With HSE06 hybrid DFT, we obtain for Al1 Cu3 Nb1 [Cmcm] an average DOS within approximately ±0.2 eV of the Fermi level of 0.362 states/eV per atom.
With rev-vdW-DF2, we obtain for S2 Se4 Sn2 V1 [C2/m] an average DOS within approximately ±0.2 eV of the Fermi level of 0.484 states/eV per atom, a spin polarisation in the vicinity of the Fermi level of 50.22 % and a max. atomic spin moment m_s of 0.812 Bohr magnetons.
Calculations on Fe1 Pt3 [I4/mmm] (+0.75% biaxial strain in the (001) plane) with HSE12s yield an average DOS within approximately ±0.2 eV of the Fermi level of 0.531 states/eV per atom, a spin polarisation in the vicinity of the Fermi level of -48.66 % and a max. atomic spin moment m_s of 3.910 Bohr magnetons. In experiments on unstrained Fe1 Pt3 (Cu3Au type, Pm-3m), the ordered moment is 3.3 μB (for Fe, atomically ordered, neutron diffraction).
With WC, we obtain for Ag4Sn [R-3m] an average DOS within approximately ±0.2 eV of the Fermi level of 0.271 states/eV per atom.
With BEEF-vdW, we obtain for Au1 Cd4 [I4/m] an average DOS within approximately ±0.2 eV of the Fermi level of 0.391 states/eV per atom.
Calculations on Hf1 N5 Zr4 [I4/mmm] (-1.2% biaxial strain in the (001) plane) with LAK yield an average DOS within approximately ±0.2 eV of the Fermi level of 0.305 states/eV per atom.
With BEEF-vdW, we obtain for Bi5 Hg2 In1 [Cm] an average DOS within approximately ±0.2 eV of the Fermi level of 0.472 states/eV per atom.
Calculations on Ag3 Au4 Co2 In1 [Amm2] with HSE06 hybrid DFT (remark: not the ground state) yield an average DOS within approximately ±0.2 eV of the Fermi level of 0.299 states/eV per atom, a spin polarisation in the vicinity of the Fermi level of -18.01 % and a max. atomic spin moment m_s of 2.416 Bohr magnetons.